Crystal & Space group & Case & Method & Remark & Surface energy γ [J/m2] & lab value \\
\hline
(110) orthorhombic MnFe2Ge3 surface & Cmmm & - & r2SCAN meta-GGA & - & 1.4 & - \\
(11-21) hexagonal LaPdPb surface & P-62m & - & r2SCAN meta-GGA & - & 0.8 & - \\
(023) orthorhombic Pd5Sn surface & Cmme & - & RPBE & - & 1.0 & - \\
GeSbTe3 & R3m & (01-18) surface & r2SCAN+rVV10 & - & 0.3 & - \\
(101) orthorhombic YIrCu surface & Imma & - & r2SCAN+rVV10 & - & 1.9 & - \\
(10-2) monoclinic BaPt2P3 surface & P21/c & - & r2SCAN+rVV10 & - & 1.1 & - \\
(010) triclinic MgC20N2F28 surface & P-1 & - & r2SCAN+rVV10 & - & 0.1 & - \\
(101) tetragonal Al2TeS2 surface & I41md & - & r2SCAN+rVV10 & may be polar & 0.9 & - \\
(310) monoclinic Ti3Al7 surface & C2/m & - & r2SCAN meta-GGA & - & 1.8 & - \\
(130) orthorhombic AcHf4N6 surface & Cmcm & - & r2SCAN meta-GGA & - & 1.3 & - \\
Mg2Rh3Bi & P-3m1 & (01-11) surface & r2SCAN meta-GGA & - & 1.3 & - \\
(110) tetragonal silver orthovanadate surface & I-42m & - & r2SCAN meta-GGA & - & 0.5 & - \\
(110) cubic Ti4Sb3 surface & I-43d & - & r2SCAN meta-GGA & - & 1.2 & - \\
BaPd2S4 & P21/m & (001) surface & r2SCAN meta-GGA & - & 0.6 & - \\
(20-23) 4H-silver surface & - & - & r2SCAN meta-GGA & - & 1.0 & Ag (Fm-3m): mean surface energy = 1.14 J/m² (crystal-vapor) \\
CuAgAu2 & P4/mmm & (101) surface & r2SCAN meta-GGA & - & 1.1 & - \\
Sr2Mg7 & R-3m & (01-12) surface & r2SCAN meta-GGA & - & 0.7 & - \\
(111) triclinic Ca32Ti7WN32 surface & P1 & - & r2SCAN meta-GGA & - & 1.1 & - \\
(0001) hexagonal GdMgPd surface & P-62m & - & r2SCAN meta-GGA & - & 1.1 & - \\
(20-21) TiP-type zirconium monoarsenide surface & - & - & r2SCAN meta-GGA & - & 1.3 & - \\
(001) stannite CuZn2InS4 surface & I-42m & - & r2SCAN meta-GGA & - & 0.7 & - \\
Zr2TiN3 & Immm & (103) surface & r2SCAN meta-GGA & - & 1.5 & - \\
VPt8 & I4/mmm & (110) surface & r2SCAN meta-GGA & - & 1.9 & - \\
(001) tetragonal Nb2In surface & I4/mmm & - & r2SCAN meta-GGA & - & 1.8 & - \\